Simulation summary

r²SCAN+SOC gives the neutral V_{Hf} defect (3-fold site) in Hf₃SnN₂ in P6₃/mmc, no. 194 (periodic cell with 36 atoms) a density of states N(E) averaged over approximately EF ± 0.4 eV of 0.331 states/eV per atom.

r²SCAN+SOC gives the neutral Liᵢ defect in CdZn₂SeTe₂ in C222, no. 21 (24-atom simulation cell, with respect to the elemental phases) (remark: doubtful: it includes the strain energy of another functional's geometry) an E_f of -0.2 eV.

DFT (PBEsol) gives Cd₄ZnSe₅ in R3m, no. 160 an incompressibility of 54 GPa.

HSE06 hybrid DFT predicts that the (101) surface of Sc₂ZrCo₃ in P4/mmm, no. 123 (11.8 Å thin film) has a magnetic moment of 0.3 Bohr magnetons per atom.

DFT (PBEsol) gives CuSbSe in Pnma, no. 62 a calculated energy band gap of 0.0 eV.

r2SCAN meta-GGA predicts that the Ca_{Na} defect (8-fold site) in Na₂UTeO₇ in Ama2, no. 40 (1-in-8 replacement) has a cell spin magnetic moment of 1 μ_B and a largest local magnetic moment (spin contribution) of 0.300 μ_B.

DFT-LDA gives Ga substituting for Ge in HfGeS in P4/nmm (1 in 8) (remark: doubtful: it includes the strain energy of another functional's geometry) an energy of substitution of -0.2 eV.

HISS predicts that the (010) surface of Mn₂TiSe₄ in Cm, no. 8 (3.5 Å thin film) has a largest local magnetic moment (spin contribution) of 4.612 μ_B.

r²SCAN+rVV10 gives ScBi₄SbTe₉ in Cm, no. 8 a calculated minimum direct band gap of 1.076 eV.

r2SCAN meta-GGA gives the Rh_{Co} defect in B2 cobalt aluminide (1-in-16 replacement) an energy of substitution of -1.0 eV.

EAM (force field) predicts that CoPt₃Cu₈Al₂ in Pm, no. 6 has a cell volume per atom of 13 Å³ per atom.

rVV10 gives the S_{As} defect in arsenic telluride in P1̄, no. 2 (1-in-14 replacement) an energy of substitution of 0.6 eV.

r2SCAN meta-GGA predicts that a thin film exposing the (010) face of calcium magnesium oxide (about 9 Å thick, with cadmium in place of the outermost magnesium) has a valence band maximum below the vacuum level of 4.0 eV.

DFT (PBEsol) gives the (100) surface of TiAl6 in C2/m (14.2 Å film) a workfunction of 3.9 eV.

DFT (PBEsol) gives MgPb₂S₃ in Immm, no. 71 (remark: doubtful) a harmonic mean of the directional hole effective masses of 0.257 m₀.

HSE06 hybrid DFT gives the neutral Zn_{Cd} defect (site 1 of 3) in Cd₃Zn₄O₇ in R3m, no. 160 (42-atom simulation cell, with respect to the elemental phases) (remark: doubtful: it includes the strain energy of another functional's geometry) an E_f of -1.2 eV.

HSE06 hybrid DFT gives the (112̄0) surface of Rb₂LiIrH₆ in P3̄m1, no. 164 (5.9 Å thin film) a CBM depth below vacuum of 1.3 eV.

r²SCAN+SOC gives the Ti_{Hf} defect (site 1 of 2) in Hf₄TaSe₁₀ in P1̄, no. 2 (1-in-8 replacement) a density of states N(E) averaged over approximately EF ± 0.4 eV of 0.309 states/eV per atom.

HSE06 hybrid DFT predicts that the W_{La} defect in delafossite LaCuO₂ in R3̄m, no. 166 (1-in-8 replacement) (remark: doubtful: it includes the strain energy of another functional's geometry) has an energy of substitution of 7.3 eV.

r2SCAN meta-GGA gives the neutral V_{Al} defect (3-fold site) in CoAl₃ in P3̄m1, no. 164 (periodic cell with 36 atoms) a density of states N(E) averaged over approximately EF ± 0.4 eV of 0.471 states/eV per atom, a spin polarization near the Fermi level of -26.72 %, a cell spin magnetic moment of 8.956 μ_B and a largest local magnetic moment (spin contribution) of 1.373 μ_B.

r2SCAN meta-GGA predicts that FeCo₂Si₂ in Pmma, no. 51 has a calculated energy band gap of 0.0 eV.

rVV10 gives SnTiNb2S8 in Cm a calculated energy band gap of 0.0 eV.

r2SCAN meta-GGA gives a neutral S-on-Se antisite in a sheet of Hf3S3Se2Te (36-atom cell) a separation of the outermost nuclei along the surface normal of 3.263 Å, an average outward relaxation of the first-neighbor shell around the defect of -0.012 Å and a largest displacement magnitude among host-lattice atoms of 0.027 Å.

HSE06 hybrid DFT predicts that the (010) surface of Nb2WTiO8 in Cmmm (3.4 Å film) (remark: doubtful: it includes the strain energy of another functional's geometry) has a specific surface energy of 1.1 J m-2.